FeO [C2/m] by r²SCAN+U => elastic stiffness constant C46 -9.6 GPa
monoclinic CaSnV2O8 [#12] by r2SCAN => elastic stiffness constant C46 -4.5 GPa
triclinic Ag6Mo10O33 [#2] by r2SCAN => elastic stiffness constant C11 163 GPa, elastic stiffness constant C12 37.2 GPa, elastic stiffness constant C13 54.3 GPa, elastic stiffness constant C22 73.3 GPa, elastic stiffness constant C23 38.6 GPa, elastic stiffness constant C33 109 GPa
tetragonal Ca2Pd2Pt2P3 [#119] by r2SCAN => elastic stiffness constant C11 188 GPa, elastic stiffness constant C12 88.1 GPa, elastic stiffness constant C13 94.2 GPa, elastic stiffness constant C33 219 GPa, elastic stiffness constant C44 38.9 GPa, elastic stiffness constant C66 37.1 GPa
monoclinic CaZnAl [#12] by r2SCAN => elastic stiffness constant C44 42.0 GPa, elastic stiffness constant C55 31.8 GPa, elastic stiffness constant C66 43.8 GPa, elastic stiffness constant C15 -1.1 GPa, elastic stiffness constant C25 9.3 GPa, elastic stiffness constant C35 -4.0 GPa
monoclinic HfZr2Ni3PdAs4 [#6] by r2SCAN => elastic stiffness constant C11 206 GPa, elastic stiffness constant C12 99.3 GPa, elastic stiffness constant C13 96.4 GPa, elastic stiffness constant C22 224 GPa, elastic stiffness constant C23 110 GPa, elastic stiffness constant C33 254 GPa
tetragonal HfPtGa5 [#123] by r2SCAN => elastic stiffness constant C11 171 GPa, elastic stiffness constant C12 72.7 GPa, elastic stiffness constant C13 94.0 GPa, elastic stiffness constant C33 187 GPa, elastic stiffness constant C44 29.6 GPa, elastic stiffness constant C66 29.8 GPa
orthorhombic CaMgPtIn [#38] by r2SCAN => elastic stiffness constant C44 33.1 GPa, elastic stiffness constant C55 29.4 GPa, elastic stiffness constant C66 54.6 GPa
Dy3Co6Sn5 [Immm] by r2SCAN => elastic stiffness constant C44 59.3 GPa, elastic stiffness constant C55 81.1 GPa, elastic stiffness constant C66 45.4 GPa
rhombohedral CaPt3 [#166] by r2SCAN => elastic stiffness constant C11 261 GPa, elastic stiffness constant C12 117 GPa, elastic stiffness constant C13 109 GPa, elastic stiffness constant C33 296 GPa, elastic stiffness constant C44 54.0 GPa, elastic stiffness constant C14 13.1 GPa
Zr3C2O [C2/m] by r2SCAN => elastic stiffness constant C44 156 GPa, elastic stiffness constant C55 159 GPa, elastic stiffness constant C66 154 GPa, elastic stiffness constant C15 -13.6 GPa, elastic stiffness constant C25 17.7 GPa, elastic stiffness constant C35 1.5 GPa
La3MnN5 [I4/mcm] by r2SCAN => elastic stiffness constant C11 195 GPa, elastic stiffness constant C12 90.6 GPa, elastic stiffness constant C13 108 GPa, elastic stiffness constant C33 246 GPa, elastic stiffness constant C44 86.7 GPa, elastic stiffness constant C66 62.6 GPa